Calculated properties

| Compound | Symmetry | Method | Result |
|---|---|---|---|
| tetragonal Pd2BaSb2 | I4/mmm, tetragonal | r2SCAN+rVV10 | interband ε2 (0.5 eV) 31; interband ε2 (0.75 eV) 22; interband ε2 (1 eV) 16; interband ε2 (1.25 eV) 12; interband ε2 (1.5 eV) 13; interband ε2 (2 eV) 10 |
| tetragonal GaZn4Ag4 | I4/mmm, tetragonal | r2SCAN | interband ε2 (0.5 eV) 70; interband ε2 (0.75 eV) 59; interband ε2 (1 eV) 44; interband ε2 (1.25 eV) 32; interband ε2 (1.5 eV) 26; interband ε2 (2 eV) 16 |
| monoclinic AuGeTe | P21/c, monoclinic | r2SCAN+rVV10 | interband ε2 (3 eV) 19; interband ε2 (5 eV) 6.4 |
| Mg3InBi | Cmcm | r2SCAN+rVV10 | interband ε2 (3 eV) 14; interband ε2 (5 eV) 3.1 |